[DFT (PBEsol)] HfTaC₂ in P4/mmm, neutral Hf-site vacancy (VHf), 32-atom cell: average outward displacement of the defect's nearest neighbors = 0.033 Å, maximum displacement of a host atom from its unrelaxed position = 0.046 Å
[DFT (r2SCAN)] RuCoAl2 in P4/mmm, neutral Al-on-Co antisite, 32-atom cell: average outward displacement of the defect's nearest neighbors = 0.102 Å, maximum displacement of a host atom from its unrelaxed position = 0.123 Å
[DFT-LDA] GaAl₅N₆ in Cm, neutral Ga on the Al site (GaAl) (site 1 of 5), 36-atom cell: average outward displacement of the defect's nearest neighbors = 0.043 Å, maximum displacement of a host atom from its unrelaxed position = 0.053 Å
[DFT (PBE)] β-trisilicon tetranitride, neutral N-site vacancy (VN) (site 1 of 2), 28-atom cell: average outward displacement of the defect's nearest neighbors = -0.100 Å, maximum displacement of a host atom from its unrelaxed position = 0.202 Å
[DFT (PBE)] α-manganese monotelluride, neutral Te-site vacancy (VTe), 36-atom cell: average outward displacement of the defect's nearest neighbors = 0.317 Å, maximum displacement of a host atom from its unrelaxed position = 0.365 Å
[rev-vdW-DF2] WMoS₂Te₂ in P3m1, neutral Te-site vacancy (VTe) (next to 3 Mo), 24-atom cell: average outward displacement of the defect's nearest neighbors = -0.052 Å, maximum displacement of a host atom from its unrelaxed position = 0.074 Å
[DFT (r2SCAN)] zirconium ruthenium phosphide in P31m, neutral P-site vacancy (VP) (next to 6 Ru and 3 Zr), 27-atom cell: average outward displacement of the defect's nearest neighbors = -0.036 Å, maximum displacement of a host atom from its unrelaxed position = 0.471 Å
[PBE+D3(BJ)] Sn2SSeTe2 in P3m1, neutral Sn-on-Te antisite (site 2 of 2), 24-atom cell: average outward displacement of the defect's nearest neighbors = 0.012 Å, maximum displacement of a host atom from its unrelaxed position = 0.240 Å
[DFT (PBE)] TaNb₅N₆ in Pmm2, neutral Ta on the Nb site (TaNb) (site 1 of 3), 24-atom cell: average outward displacement of the defect's nearest neighbors = -0.009 Å, maximum displacement of a host atom from its unrelaxed position = 0.010 Å
[DFT (PBE)] tetralithium silicate in P1̄, neutral Li-site vacancy (VLi) (site 1 of 4), 54-atom cell: average outward displacement of the defect's nearest neighbors = 0.198 Å, maximum displacement of a host atom from its unrelaxed position = 0.260 Å
[DFT (PBE)] half-Heusler TaCoSb, neutral Co on the Ta site (CoTa), 24-atom cell: average outward displacement of the defect's nearest neighbors = 0.144 Å, maximum displacement of a host atom from its unrelaxed position = 0.144 Å
[DFT (PBE)] WSiC₂ in P3m1, neutral Si on the C site (SiC) (next to 1 Si and 3 W), 32-atom cell: average outward displacement of the defect's nearest neighbors = 0.345 Å, maximum displacement of a host atom from its unrelaxed position = 0.380 Å
[PBE+D3(BJ)] NbMoS₄ in R3m, neutral S-site vacancy (VS) (site 3 of 4), 24-atom cell: average outward displacement of the defect's nearest neighbors = -0.012 Å, maximum displacement of a host atom from its unrelaxed position = 0.054 Å
[DFT (PBEsol)] tausonite (strontium titanium trioxide), neutral O-site vacancy (VO), 40-atom cell: average outward displacement of the defect's nearest neighbors = 0.075 Å, maximum displacement of a host atom from its unrelaxed position = 0.107 Å
[DFT (PBEsol)] NbSiAs in P4/nmm, neutral As-site vacancy (VAs), 24-atom cell: average outward displacement of the defect's nearest neighbors = -0.010 Å, maximum displacement of a host atom from its unrelaxed position = 0.055 Å
[DFT (PBEsol)] CaHfIrZn in F4̄3m, neutral Ca on the Zn site (CaZn), 32-atom cell: average outward displacement of the defect's nearest neighbors = 0.088 Å, maximum displacement of a host atom from its unrelaxed position = 0.115 Å